Compound, Symmetry, Theory, Result
ZrPdPtZn, I-4m2, DFT (r2SCAN), elastic shear modulus 49.3 GPa; tensile modulus 135 GPa; ν 0.37; theoretical density 11.8 g/cm³; bulk modulus 172 GPa; universal anisotropy index A^U 1.8
Cs2CdNp3S8, Cm, r2SCAN+rVV10 shifted to the HSE06 gap, index of refraction at 589 nm for light polarized perpendicular to the ab-plane 2.09; na(589 nm) 2.44; refractive index along the b axis at 589 nm 2.45
VNiIr2, R-3m, DFT (r2SCAN), μ_Ni 0.28 μB
Ba2Pt4CuSn3, P-4m2, DFT (r2SCAN), hyperbolic bandwidth 0.00 eV; average imaginary part of the interband relative permittivity (800–2500 nm) 30
Fe2Pd9Sb, P4/mmm, DFT (r2SCAN), Fe 3d orbital occupancy per atom 6.3; Fe 3d-band center vs. EF (occupied states) -4.20 eV; Pd 4d orbital occupancy per atom 9.3; Pd 4d-band center vs. EF (occupied states) -2.94 eV; Sb 5s orbital occupancy per atom 1.6; Sb 5s-band center vs. EF (occupied states) -9.94 eV
Pd3CuZn2, Cmmm, DFT (r2SCAN), unscreened Drude plasma frequency ħω_p 5.58 eV; minimum unscreened ħω_p over polarizations 5.42 eV; −ε′/ε″ (633 nm) 0.48; αs (opaque sample) 35 %; daylight transmission at 10 nm thickness 30 %; hyperbolic bandwidth 0.00 eV
C16H26N2S2, P-1, hybrid DFT (HSE06), calculated band gap 4.06 eV
MgSb2F12 (magnesium hexafluoroantimonate), P-1, GW (G0W0@r2SCAN), calculated band gap 9.66 eV